We ran DFT-r2SCAN on a neutral Ca vacancy (site 3 of 3) in Ba5Sr2Ca5 [C2/m] (36-atom cell) and found that its average outward breathing displacement of the defect's nearest neighbours is 0.003 Å and its maximum host-atom displacement is 0.359 Å.

When the (001) surface of HfB [Cmcm] (11.2 Å film) is calculated with HISS, the work function φ is 3.20 eV.

We ran DFT-r2SCAN on P substituting for C (site 1 of 2) in Ti4C3Sb [P63/mmc] (5.56% P) and found that its unit cell dimension a is 3.174 Å, its c-axis length is 23.31 Å, its mean dopant-site bond length (CN = 6) is 2.349 Å and its relative change in volume per atom is 1.973 %.

We ran vdW-DF-C09 on the (10-10) surface of ScZr3Ru4 [R-3m] (5.3 Å film) and found that its work function φ is 3.33 eV.

We ran DFT-PBEsol on Hf₃Ti₂C₅(010) [Immm] (4.5 Å slab) and found that its surface formation energy is 2.00 J m⁻².

When the (100) surface of Sn5SSe4 [C2/m] (12.1 Å film) is calculated with DFT-r2SCAN (remark: doubtful: the cells may differ in a second way, such as a distortion that only some of them made, so their differences needn't come from the stated change), the electron affinity (EA) is 3.99 eV.

We ran optB88-vdW on KFeAgF₆(100) [C2] (5.9 Å slab) and found that its net magnetic moment μ is 0.44 μB per atom.

We ran DFT-r2SCAN on the (010) surface of TlI3 [Pnma] (12.4 Å film) and found that its surface formation energy is 0.07 J m⁻².

When Mg₃HgSe₃Te [Pm] is calculated with DFT-HSE06, the unit cell dimension a is 7.040 Å, the unit-cell parameter b is 4.349 Å, the c-axis length is 7.488 Å, the density is 4.621 g/cc, the mean NN distance is 2.623 Å and the average distance between Hg and its 4 nearest neighbours is 2.726 Å.

When Ti₂NbNi₃Cu₃Al₃ [Imm2] is calculated with DFT-r2SCAN, the density is 6.723 g/cc, the mean NN distance is 2.541 Å, the unit cell dimension a is 4.190 Å, the unit-cell parameter b is 12.58 Å, the c-axis length is 5.963 Å and the average distance between Ti and its 8 nearest neighbours is 2.557 Å.

We ran DFT-r2SCAN on iridium replacing germanium in stannite copper zinc germanium selenide (substituted fraction x = 1/4) and found that its unit cell dimension a is 5.594 Å, its c-axis length is 11.09 Å, its mean dopant-site bond length (CN = 4) is 2.382 Å and its relative change in volume per atom is -0.374 %.

When the neutral tellurium vacancy (site 2 of 2) in MoSeTe [P3̄m1] (36 atoms per supercell) is calculated with DFT-HSE06, the calculated maximum bandgap in the neighbourhood of the Fermi energy is 0.457 eV and the calculated occupied-unoccupied gap is 0.457 eV.

When the (11-20) surface of YCu2As2 [P-3m1] (4.0 Å film) is calculated with DFT-r2SCAN, the surface formation energy is 0.86 J m⁻².

When a (010) thin film of K₂NaGaAs₂ (≈7 Å thick, K → Rb substitution at the outermost K sites) is calculated with vdW-DF-cx, the calculated VBM–CBM gap is 1.02 eV.

When a neutral Sc vacancy (next to 4 Ag, 1 Al, 3 In and 6 Sc) in Sc4Ag2InAl [R-3m] (32-atom cell) is calculated with DFT-r2SCAN, the near-Fermi-level density of states (DOS, window half-width ≈ 0.4 eV) is 0.726 states/eV per atom.

When Mg2PtAl [P63/mmc] is calculated with PET-OMAD-S (machine-learned potential), the bulk modulus is 91 GPa.